First-principles data

Compound; Symmetry; Functional; Computed band gap [eV]
tetragonal Au2MnGeSe4; I-42m; PBEsol; 0.00